When C6H7NO3S (space group P21/c) is calculated with r2SCAN+rVV10, the occupation n_2p per N atom is 4.0, the N 2p-band center vs. VBM (occupied states) is -7.28 eV, the occupation n_3p per S atom is 1.5 and the S 3p-band center vs. VBM (occupied states) is -6.29 eV.
We ran r2SCAN+U shifted to the HSE06 gap on Cr(Se2O5)(HSeO3) (space group Pnma) and found that its index of refraction along a at a wavelength of 589 nm is 1.81, its RI at 589 nm (along b) is 1.92 and its index of refraction along c at a wavelength of 589 nm is 1.83.
When Ba3Sr(C2O4)4 (space group P1) is calculated with DFT-r2SCAN, the Pugh's ductility index (B/G) is 3.13, the longitudinal speed of sound is 4.27 km/s, the sound velocity vT (shear mode) is 2.02 km/s, the mean sound velocity vm is 2.28 km/s, the Debye temperature is 277 K and the lower limit of lattice thermal conductivity is 0.77 W/m·K.
When Sr2Au7Zn (space group P-4m2) is calculated with DFT-r2SCAN, the occupation n_5d per Au atom is 9.8, the barycentre of the filled part of the Au 5d band referenced to the Fermi energy is -4.47 eV, the occupation n_3d per Zn atom is 10 and the barycentre of the filled part of the Zn 3d band referenced to the Fermi energy is -7.47 eV.